First-principles data

Task: estimate the r2SCAN+rVV10 result for a shorted capacitor of polar (Pca21) ZrO2 (001) between Mo(110) electrodes (8 cation planes thick, bcc Mo strained to fit the film, abrupt single-domain model, polarization counted from cubic fluorite, with 1/2 O removed and 1/2 N added for each outermost cation at its top interface, polarized toward the top interface, planes counted from the interface that the polarization points away from) (remark: not checked against measurements).
Answer: Bader charge averaged over the cations in cation plane 7 2.66 e and Bader charge averaged over the cations in cation plane 8 2.26 e